At the PET-OMat-S (machine-learned potential) level, orthorhombic WIn₂B₂ (Imm2) (+1.12% shear strain between [100] and [010]) shows an energy relative to the unstrained cell of 0.065 meV/atom and a shear stress of 0.178 GPa.
According to GFN1-xTB (tight binding), trigonal In₂PAs (P3m1) (+3% biaxial strain in the (0001) plane) has an energy relative to the unstrained cell of 14.57 meV/atom and a mean in-plane stress, positive in tension of 2.824 GPa.
According to PET-OMAD-S (machine-learned potential), YAlN2 (P3m1) (-0.8% biaxial strain in the (0001) plane) has an energy relative to the unstrained cell of 1.027 meV/atom and a mean in-plane stress, positive in tension of -1.504 GPa.
According to PBE, rock-salt thallium bromide (Fm-3m) (+1.2% uniaxial strain along [001]) has an energy relative to the unstrained cell of 0.518 meV/atom and a uniaxial stress, positive in tension of 0.350 GPa.
According to PBE, MgZn3S2Se2 (P3m1) (-0.75% uniaxial strain along [0001]) has an energy relative to the unstrained cell of 0.370 meV/atom and a uniaxial stress, positive in tension of -0.703 GPa.
At the rev-vdW-DF2 level, Sn5S3Se7 (P3m1) (+1.5% biaxial strain in the (0001) plane) shows an energy relative to the unstrained cell of 3.835 meV/atom and a mean in-plane stress, positive in tension of 1.604 GPa.
At the PBEsol level, monoclinic Ti₃SiO₈ (C2/m) (+2% biaxial strain in the (001) plane) shows an energy relative to the unstrained cell of 8.384 meV/atom and a mean in-plane stress, positive in tension of 7.170 GPa.
According to PBEsol, monoclinic MgZnO₂ (Cm) (-3% biaxial strain in the (001) plane) has an energy relative to the unstrained cell of 12.86 meV/atom and a mean in-plane stress, positive in tension of -5.771 GPa.
According to rigid-ion Morse (force field), trigonal MgZn₃O₄ (P3m1) (-1% uniaxial strain along [0001]) has an energy relative to the unstrained cell of 0.283 meV/atom and a uniaxial stress, positive in tension of -0.745 GPa.
At the PBEsol level, hexagonal TiCo₆Ge₆ (P6/mmm) (-4.5% biaxial strain in the (0001) plane, other dimensions held) (remark: doubtful) shows an energy relative to the unstrained cell of 81.73 meV/atom.
According to PET-OMat-S (machine-learned potential), tetragonal Mn₆PtNiN₂ (P4/mmm) (+1.2% biaxial strain in the (001) plane) has an energy relative to the unstrained cell of 2.354 meV/atom and a mean in-plane stress, positive in tension of 2.835 GPa.
At the EDIP (force field) level, 27R-silicon carbide (R3m) (+2.4% biaxial strain in the (0001) plane, other dimensions held) shows an energy relative to the unstrained cell of 20.82 meV/atom and a mean in-plane stress, positive in tension of 13.02 GPa.
At the PBEsol level, cubic Mo₄GaSe₈ (F-43m) (+1.6% biaxial strain in the (001) plane, other dimensions held) shows an energy relative to the unstrained cell of 5.748 meV/atom and a mean in-plane stress, positive in tension of 2.992 GPa.
According to MACE-MPA-0 (machine-learned potential), orthorhombic IrNiGeSi (Pmn2₁) (+1.5% shear strain between [010] and [001]) has an energy relative to the unstrained cell of 1.070 meV/atom and a shear stress of 1.612 GPa.
At the PBEsol level, orthorhombic Pb₂HfTiO₆ (Pmm2) (-0.5% biaxial strain in the (100) plane) shows an energy relative to the unstrained cell of 0.636 meV/atom and a mean in-plane stress, positive in tension of -1.222 GPa.
According to PBEsol, zinc-blende indium phosphide (-1% biaxial strain in the (001) plane) has an energy relative to the unstrained cell of 1.673 meV/atom and a mean in-plane stress, positive in tension of -0.926 GPa.
At the PET-MAD-S 1.6 (machine-learned potential) level, orthorhombic Al₄P₃As (Amm2) (+2% biaxial strain in the (001) plane) shows an energy relative to the unstrained cell of 6.002 meV/atom and a mean in-plane stress, positive in tension of 2.237 GPa.
According to Buckingham (force field), columbite titanium dioxide (-2.4% biaxial strain in the (010) plane) has an energy relative to the unstrained cell of 13.67 meV/atom and a mean in-plane stress, positive in tension of -9.226 GPa.
At the PBEsol level, PdAuSn8 (C222) (+1.6% biaxial strain in the (010) plane) (remark: doubtful) shows an energy relative to the unstrained cell of 3.642 meV/atom.
According to SevenNet-l3i5 (machine-learned potential), triclinic Li₂BiAsF₁₂ (P-1) (+0.5% uniaxial strain along [001]) has an energy relative to the unstrained cell of 0.025 meV/atom and a uniaxial stress, positive in tension of 0.117 GPa.
At the PBEsol level, tetragonal CdSn₄S₅ (I4/mmm) (+1.5% biaxial strain in the (001) plane, other dimensions held) shows an energy relative to the unstrained cell of 4.269 meV/atom and a mean in-plane stress, positive in tension of 2.000 GPa.
According to AM05, B2 cesium chloride (+1.5% biaxial strain in the (001) plane, other dimensions held) has an energy relative to the unstrained cell of 2.180 meV/atom and a mean in-plane stress, positive in tension of 0.619 GPa.
At the MACE-MPA-0 (machine-learned potential) level, monoclinic KBiZr₂O₆ (C2/m) (+1.5% biaxial strain in the (010) plane, other dimensions held) shows an energy relative to the unstrained cell of 5.643 meV/atom and a mean in-plane stress, positive in tension of 3.088 GPa.
At the PBEsol level, zinc-blende aluminum nitride (+2% biaxial strain in the (111) plane) shows an energy relative to the unstrained cell of 12.21 meV/atom and a mean in-plane stress, positive in tension of 9.155 GPa.
According to GFN1-xTB (tight binding), zinc-blende SiGe (+1.2% biaxial strain in the (110) plane) has an energy relative to the unstrained cell of 3.022 meV/atom and a mean in-plane stress, positive in tension of 1.713 GPa.
According to PET-MAD-S 1.6 (machine-learned potential), orthorhombic NbMoTiVSi₄ (Pmm2) (+2.4% biaxial strain in the (010) plane) has an energy relative to the unstrained cell of 6.911 meV/atom and a mean in-plane stress, positive in tension of 1.813 GPa.
At the PET-OMat-S (machine-learned potential) level, orthorhombic Ba₄HfZrTi₂O₁₂ (Amm2) (+2% biaxial strain in the (100) plane, other dimensions held) shows an energy relative to the unstrained cell of 10.24 meV/atom and a mean in-plane stress, positive in tension of 5.375 GPa.
At the PET-OMAD-S (machine-learned potential) level, a freestanding sheet of tin monoxide (+4% biaxial strain in its plane) shows an energy relative to the unstrained cell of 25.46 meV/atom and a mean in-plane stress, positive in tension of 2.618 N/m.
At the PBEsol level, B20 cobalt monosilicide (P2₁3) (-3% biaxial strain in the (001) plane) shows an energy relative to the unstrained cell of 28.82 meV/atom and a mean in-plane stress, positive in tension of -15.07 GPa.
According to PBE, brownmillerite Sr₂In₂O₅ (-0.8% uniaxial strain along [100]) has an energy relative to the unstrained cell of 0.322 meV/atom and a uniaxial stress, positive in tension of -0.776 GPa.
At the CHGNet 0.3.0 (machine-learned potential) level, orthorhombic Ru₅Pt₃Ag₂ (Cmmm) (+3% uniaxial strain along [100], other dimensions held) shows an energy relative to the unstrained cell of 8.992 meV/atom and a uniaxial stress, positive in tension of 6.131 GPa.
At the r²SCAN level, NiAl7 (C2/m) (-1.5% biaxial strain in the (001) plane) shows an energy relative to the unstrained cell of 4.244 meV/atom and a mean in-plane stress, positive in tension of -3.335 GPa.